DFT results

m-HfO₂, complex formed by a F dopant on an O site and an interstitial N atom (F_{O}–Nᵢ) | r2SCAN meta-GGA (remark: F_O–N_i can rearrange into a lower defect) | metastable trap level Et − Ev (+2/+1): 1.34 eV | metastable trap level Et − Ev (+1/0): 1.52 eV | metastable trap level Et − Ev (0/-1): 3.01 eV